At the DFT-PBEsol level, GaAlAs2 (C2/m) shows an E_f of -0.18 eV per atom. At the PBEsol+SOC level, PtAgIrNb (Pmmm, No. 47) (remark: doubtful: it includes the strain energy of another functional's geometry) shows an E_f of -0.14 eV per atom. According to AM05, Ti3Al5 (Pmmm) (remark: doubtful: it includes the strain energy of another functional's geometry) has an E_f of -0.42 eV per atom. At the DFT-r2SCAN level, HfNi2P2 (I4/mmm) shows an E_f of -0.80 eV per atom. As measured, VSi2 (P6222) has a formation enthalpy of -0.434 eV/atom (298 K). According to RPA@r2SCAN, vanadium disilicide (Fm-3m, No. 225) has an E_f of 0.35 eV per atom. At the DFT (LDA) level, InAl3P3Bi (P3m1, No. 156) shows an E_f of -0.26 eV per atom. According to DFT-PBEsol, Bi2Mg2BaO8 (R-3, No. 148) has an E_f of -1.66 eV per atom. According to DFT-r2SCAN, NiMoNbTa (F-43m, No. 216) has an E_f of -0.05 eV per atom. According to DFT-PBEsol, AuCoSr4 (P4/mmm, No. 123) has an E_f of 0.01 eV per atom. At the DFT-PBEsol level, PdIr2Ba (R3m, No. 160) shows an E_f of -0.10 eV per atom. At the DFT-HSE06 level, LaRh2NiB (P4/mmm) shows an E_f of -0.76 eV per atom. According to DFT (LDA), NbTa2HfC4 (Pmm2, No. 25) has an E_f of -0.78 eV per atom. According to DFT-PBEsol, Al2GaInN4 (R3m, No. 160) has an E_f of -0.79 eV per atom. At the DFT (LDA) level, InAl5As4Bi2 (P3m1, No. 156) (remark: doubtful: it includes the strain energy of another functional's geometry) shows an E_f of -0.21 eV per atom. At the DFT-PBEsol level, Hf2CrN (P63/mmc) (remark: not the ground state) shows an E_f of -0.68 eV per atom. At the r2SCAN+rVV10 level, Zn2Cd2MgO5 (R3m, No. 160) shows an E_f of -1.67 eV per atom. When ZnSe (F-43m) is measured, the formation enthalpy is -163 kJ/mol (298 K). At the vdW-DF3-opt2 level, ZnSe (P42/mnm) shows an E_f of -0.61 eV per atom. At the DFT-PBEsol level, Au5Sc (P-62m, No. 189) shows an E_f of -0.42 eV per atom. At the DFT-HSE06 level, AgCdBaGe2 (I-4m2, No. 119) (remark: doubtful: it includes the strain energy of another functional's geometry) shows an E_f of -0.39 eV per atom. According to PBEsol+D3(BJ), Sn4Te5 (I4/m) has an E_f of -0.23 eV per atom. According to DFT-PBEsol, Ti2SrC2 (I4/mmm, No. 139) has an E_f of -0.23 eV per atom. According to DFT (LDA), Cu5Au (P-62m, No. 189) has an E_f of 0.00 eV per atom. According to AM05+SOC, RbFrSe4 (C2/m, No. 12) (remark: doubtful: it includes the strain energy of another functional's geometry) has an E_f of -0.58 eV per atom. At the r2SCAN+rVV10 level, Be4Pb2S3Se3 (P3m1, No. 156) (remark: doubtful: it includes the strain energy of another functional's geometry) shows an E_f of -0.74 eV per atom. According to PET-MAD-S 1.6 (machine-learned potential), SnSi2Ge4C (Pm, No. 6) has an E_f of 0.35 eV per atom. According to PET-OMat-S (machine-learned potential), Y4ZnAl3 (P4/mmm) has an E_f of -0.43 eV per atom. According to rSCAN, Pd2Cu3In (P-62m) (remark: doubtful: it includes the strain energy of another functional's geometry) has an E_f of -0.19 eV per atom. At the DFT-HSE06 level, MgCd3Te3S (Cm) shows an E_f of -0.76 eV per atom. According to PET-OMAD-S (machine-learned potential), Y2ZrN3 (I4/mmm) has an E_f of -1.91 eV per atom. At the PET-OMAD-S (machine-learned potential) level, In2AsSb (Pmm2) shows an E_f of -0.12 eV per atom. According to DFT-PBEsol, Zn3CdO4 (Pmmm) has an E_f of -1.23 eV per atom. According to DFT-r2SCAN, HgLi2Br4 (P-42m, No. 111) has an E_f of -1.32 eV per atom.